Simulation summary

Task: estimate the hybrid DFT (HSE06) result for ZnAu₂TiLa (I4̄m2).
Answer: lowest q = 0 optical phonon frequency ν_opt (minus sign if imaginary) 79.43 1/cm

Q: What does DFT (r2SCAN) give for Cu₅Co (P4/mmm) (constrained to the CoPt₅ lattice)?
A: The lowest q = 0 optical phonon frequency ν_opt (minus sign if imaginary) is 51.97 1/cm.